Calculated properties

Formula; Symmetry; Method; Average Bader volume of Co [Å^3]; Average Bader volume of Ni [Å^3]; Average Bader volume of Si [Å^3]
Co2NiSi2; Pmma; r2SCAN; 11.0; 11.0; 11.8